Simulation summary

Task: estimate the HSE06 on r2SCAN+rVV10 geometries result for polar Pca2₁ ZrO₂ containing La on 6.25% of cation sites together with compensating O-site vacancies on 1.56% of O sites ((001) film, -2% biaxial strain, one Zr₃₀La₂O₆₃ SQS, lowest-barrier unconstrained switching path found, 32 f.u.) (remark: not checked against measurements).
Answer: transition-state energy for polarization switching, relative to the initial polar state 36.9 meV per formula unit

Q: What does r2SCAN+rVV10 give for polar Pca2₁ Hf₀.₅Zr₀.₅O₂ containing Sr on 3.12% of cation sites together with compensating O-site vacancies on 1.56% of O sites (biaxially strained (+2%) (001) film, single Zr₁₆Hf₁₅SrO₆₃ SQS, coherent polarization reversal, O-crossing path through Pbcm (cation planes traversed)) (remark: not checked against measurements)?
A: The transition-state energy for polarization switching, relative to the initial polar state is 150.8 meV per formula unit, the energy difference between the reversed and initial states at fixed dopant positions is 0.9 meV per formula unit and the Ps along c (ΔP/2) is 68.2 μC/cm2.

Task: estimate the HSE06 on r2SCAN+rVV10 geometries result for polar Pca2₁ HfO₂ containing Y on 12.5% of cation sites together with compensating O-site vacancies on 3.12% of O sites (biaxially strained (+2%) (111) film, single Hf₂₈Y₄O₆₂ SQS, coherent polarization reversal, O-crossing path through Pbcm (cation planes traversed)) (remark: not checked against measurements).
Answer: transition-state energy for polarization switching, relative to the initial polar state 218.6 meV per formula unit

Task: estimate the r2SCAN+rVV10 result for polar orthorhombic (Pca21) Hf0.5Zr0.5O2 with Mg on 3.12% of the cation sites and compensating vacancies on 1.56% of the O sites ((001) film at +1% biaxial strain, one quasi-random Zr16Hf15MgO63 cell, uniform polarization reversal with oxygen crossing the cation planes, through Pbcm) (remark: not checked against measurements).
Answer: transition-state energy for polarization switching, relative to the initial polar state 147.5 meV per formula unit, energy difference between the reversed and initial states at fixed dopant positions 0.6 meV per formula unit and Ps along c (ΔP/2) 67.4 μC/cm2

Q: What does DFT-PBEsol give for polar orthorhombic (Pca21) ZrO2 with La on 6.25% of the cation sites and W on 3.12% of the cation sites (stress-free, one quasi-random Zr29La2WO64 cell, uniform polarization reversal through the tetragonal structure) (remark: not checked against measurements)?
A: The transition-state energy for polarization switching, relative to the initial polar state is 23.3 meV per formula unit, the energy difference between the reversed and initial states at fixed dopant positions is -9.1 meV per formula unit and the Ps along c (ΔP/2) is 51.3 μC/cm2.

Task: estimate the DFT (LDA) result for Zn-Hf co-doped wurtzite Al₀.₇₅Sc₀.₂₅N with 2.08% Zn and 2.08% Hf on the cation sites (zero stress, single Al₃₄Sc₁₂HfZnN₄₈ SQS, homogeneous polarization switching via the nonpolar h-BN-like phase) (remark: not checked against measurements).
Answer: transition-state energy for polarization switching, relative to the initial polar state 75.1 meV per formula unit, energy difference between the reversed and initial states at fixed dopant positions 5.9 meV per formula unit and Ps along c (ΔP/2) 115.2 μC/cm2

Q: What does HSE06 on r2SCAN+rVV10 geometries give for Be-Sn co-doped wurtzite AlN with 8.33% Be and 8.33% Sn on the cation sites (0 GPa, one Al₄₀Be₄Sn₄N₄₈ quasirandom supercell, lowest of the unconstrained ferroelectric switching paths found, 48 formula units) (remark: not checked against measurements)?
A: The transition-state energy for polarization switching, relative to the initial polar state is 82.0 meV per formula unit.

Q: What does HSE06 on r2SCAN+rVV10 geometries give for wurtzite ZnO doped with In (8.33% of cation sites), charge-compensated by cation vacancies (4.17% of cation sites) (0 GPa, one Zn₄₂In₄O₄₈ quasirandom supercell, lowest of the unconstrained ferroelectric switching paths found, 48 formula units) (remark: not checked against measurements)?
A: The transition-state energy for polarization switching, relative to the initial polar state is 36.1 meV per formula unit.

Q: What does r2SCAN+rVV10 give for w-AlN:Y with Y at 25% of cation sites, filling adjacent (0001) cation layers successively (homogeneous ferroelectric switching via the layered hexagonal (h-BN-like) state, Al₃₆Y₁₂N₄₈ supercell, zero external stress) (remark: not checked against measurements)?
A: The transition-state energy for polarization switching, relative to the initial polar state is 317.2 meV per formula unit and the energy difference between the reversed and initial states at fixed dopant positions is 0.1 meV per formula unit.